DFT results

compound  space group  case  theory  remark  result
orthorhombic Ba<sub>5</sub>RhAu<sub>2</sub>  Pbam, no. 55  (100) slab, 9.0 Å slab  HSE06  -  E<sub>vac</sub> − E<sub>F</sub> 2.38 eV
Pt2Se3Te  P21/m  sheet, 2 layers  rVV10  -  E<sub>vac</sub> − E<sub>F</sub> 5.08 eV
In<sub>3</sub>SeF<sub>7</sub>  -  O substitutional on F (O<sub>F</sub>) (site 1 of 3) in a sheet, 1 out of 21  PBEsol  doubtful  E<sub>vac</sub> − E<sub>F</sub> 7.39 eV
Heusler Co2MnGa  Fm-3m  Mo substituting for Mn, 1 in 8  PBEsol  -  substitution energy E<sub>sub</sub> 0.28 eV
monoclinic HfZr<sub>2</sub>Se<sub>2</sub>Te<sub>4</sub>  Cm, no. 8  nanosheet, 2 monolayers  GAM  -  E<sub>vac</sub> − E<sub>F</sub> 4.67 eV
PbBrI  Pnma  (010) surface, 11.2 Å film  PET-MAD-S 1.6+D3(BJ) (machine-learned potential)  -  surface energy σ 0.32 J/m2
Zr2PdH2  I4/mmm  -  LDA  -  density of states within about 0.2 eV of the Fermi energy 0.681 states/eV per atom
tetragonal germanium monophosphide  -  neutral Ge-on-P antisite (Ge<sub>P</sub>), supercell size: 32 atoms  HISS  -  density of states within about 0.4 eV of the Fermi energy 0.202 states/eV per atom
rhombohedral Pd<sub>3</sub>NiSe<sub>6</sub>  R3, no. 146  Br substitutional on Se (Br<sub>Se</sub>) (site 1 of 2), 1 out of 24  PBEsol  doubtful  density of states within about 0.4 eV of the Fermi energy 0.496 states/eV per atom
monoclinic RbZnInAs<sub>2</sub>  C2/m, no. 12  (100) slab, 20.2 Å slab  HSE06  -  computed E<sub>g</sub>^dir 0.966 eV
hexagonal Ti<sub>3</sub>Ir<sub>2</sub>Sn<sub>3</sub>  P-62m, no. 189  Hf substitutional on Ti (Hf<sub>Ti</sub>), 1 out of 9  PBEsol  -  substitution energy E<sub>sub</sub> -0.01 eV
cubic Ti<sub>3</sub>Ru  Fm-3m, no. 225  -  BEEF-vdW  -  density of states within about 0.2 eV of the Fermi energy 1.266 states/eV per atom; Fermi velocity averaged over the Fermi surface 2.961 10⁵ m/s; spin polarisation near the Fermi level -15.80 %; largest atomic spin magnetic moment 1.061 Bohr magnetons